DFT results

Mg1 Ru30 Si1 Zn4 (C2/m); DFT-r2SCAN (remark: the magnetic order is undecided); net moment: 0.01 μB/atom
As1 In1 Mg1 Te1 (P-3m1); r2SCAN+rVV10; net moment: 0.00 μB/atom
Ge3 Rh2 Te3 (Pca2_1); r2SCAN+rVV10; net moment: 0.00 μB/atom
Al1 Pt9 (P-62m); DFT-PBEsol; net moment: 0.00 μB/atom
K1 La4 Si1 Te4 (R-3m); DFT-r2SCAN; net moment: 0.00 μB/atom
WMo2Te6 (P21/m); r2SCAN+rVV10; net moment: 0.00 μB/atom
double perovskite Eu2HoTaO6; DFT-r2SCAN (remark: 4f moments left out); net moment: 0.00 μB/atom
Cd1 Cs1 Te3 Tm1 (Cmcm); r2SCAN+rVV10 (remark: 4f moments left out); net moment: 0.00 μB/atom
O4 Rb4 Ti1 (P-1); r2SCANh; net moment: 0.00 μB/atom
Pb2 Sn1 Sr3 Te6 (C2/m); DFT-r2SCAN; net moment: 0.00 μB/atom
Cu1 I3 Li2 (Cmc2_1); DFT-r2SCAN; net moment: 0.00 μB/atom
ordered CsIn0.5Ga0.5F3 (P1); DFT-r2SCAN; net moment: 0.00 μB/atom
ordered GeTe0.2Se0.8 (Pm); DFT-r2SCAN; net moment: 0.00 μB/atom
CuPt2S4 (Fd-3m); DFT-r2SCAN; net moment: 0.00 μB/atom
Mg1 Pd2 Y1 (Fm-3m); DFT-r2SCAN; net moment: 0.00 μB/atom
As12 Ba5 K2 Mg4 Mn8 (I4/mmm); r2SCAN+rVV10; net moment: 0.00 μB/atom
Cl1 F32 K16 N15 O16 (Cm); r2SCANh; net moment: 0.00 μB/atom
Mo1 O6 Tl1 V1 (P-1); DFT-PBEsol; net moment: 0.00 μB/atom
Ca1 Cu3 O8 Pt3 (R3); DFT-r2SCAN; net moment: 0.00 μB/atom
Pd7RhS8 (Pm); DFT-r2SCAN; net moment: 0.00 μB/atom
Ag1 O12 Th2 V3 (I4_1/amd); DFT-r2SCAN; net moment: 0.00 μB/atom
BaZnIn6 (P4/mmm); DFT-r2SCAN; net moment: 0.00 μB/atom
Ni1 Zn3 (Pm-3m); DFT-r2SCAN; net moment: 0.00 μB/atom
Sb1 Sc2 Si1 (Cmcm); DFT-r2SCAN; net moment: 0.00 μB/atom
As4 Cl1 Cs3 O12 Ta2 (P2_1/m); r2SCAN0; net moment: 0.00 μB/atom
Ga1 Sr3 Te4 (R-3m); DFT-r2SCAN; net moment: 0.00 μB/atom
C11 Ta5 Y6 (R-3m); DFT-r2SCAN (remark: the magnetic order is undecided); net moment: 0.00 μB/atom
N4 Si2 W1 (P-6m2); DFT-r2SCAN; net moment: 0.00 μB/atom
PaSbO4 (Pna21); DFT-r2SCAN; net moment: 0.00 μB/atom
Bi6 O14 Ti1 (R32); DFT-r2SCAN; net moment: 0.00 μB/atom
Ir1 Nb1 O32 Sr16 Ti6 (P1); r2SCANh; net moment: 0.00 μB/atom
Al1 Li1 N4 Si1 Sn1 (I-4); DFT-r2SCAN; net moment: 0.00 μB/atom